DFT results

compound  symmetry  system  method  remark  E_vac − E_F [eV]
Y2Ni2Ga  Immm  (100) surface, 6.2 Å film  vdW-DF-cx  -  3.0
Au3In3Sb  R-3  (10-11) slab, 13.2 Å slab  PBEsol  -  4.3
Hf6CN5  Cmmm  (010) surface, 6.8 Å film  r2SCAN+rVV10+SOC  doubtful  2.2
Nb7S12  C2/m  sheet, 1 monolayer  rev-vdW-DF2  -  6.2
CuSc3  Pnma  (010) slab, 8.7 Å slab  HISS  doubtful  3.3
AgCu3Ru2  Amm2  (010) slab, 5.0 Å slab  HISS  -  4.6
NTi2Zn MAX phase  -  (10-10) slab, 12.9 Å slab  HSE06  -  3.9
BaGaAl  P4/nmm  (100) surface, 11.1 Å film  PBEsol  -  2.8
OZn2Zr3  P4132  (001) slab, 7.2 Å slab  LDA  -  3.7
IrO2  P42/mnm  (101) surface, 12.9 Å film  LDA  -  5.6
Ru3Co  P63/mmc  (10-10) surface, 13.7 Å film  PBEsol  -  5.0
AlGeNi  F-43m  (110) slab, 7.9 Å slab  SG4  -  4.7
Ca4Pd5Zr  P4/mmm  (101) slab, 10.1 Å slab  r2SCAN+D3(BJ)-ATM  -  3.4
AsFe2Ni  I4/mmm  (100) slab, 7.0 Å slab  TM  -  4.4
Ru5Rh  P-6m2  (11-20) surface, 6.7 Å film  HSE06  -  4.5
SbTi3  I4/mcm  (101) slab, 11.6 Å slab  MS-PBEl  -  3.5
MgSe3Y2  -  (001) film, with a thickness of about 9 Å, orientation given in the ordered crystal's own axes  PBEsol+SOC  -  2.4
Ti3ZnAl  Cmcm  (010) surface, 10.3 Å film  LDA  -  4.3
GaPd2Sc2  Immm  (100) slab, 8.5 Å slab  PBEsol  -  4.2
NiPd5  R32  (10-10) slab, 8.1 Å slab  r2SCAN+rVV10  -  4.7
RhZn  -  (110) film, thickness ≈ 10 Å  OFR2  -  4.8
Sn3AsTe2  C2/m  (001) surface, 19.7 Å film  LDA  -  4.9
ScZn3Zr2  P4/mmm  (110) slab, 9.3 Å slab  vdW-DF  -  3.1
C4TaZr4  I4/m  (100) slab, 7.3 Å slab  HSE06  -  3.3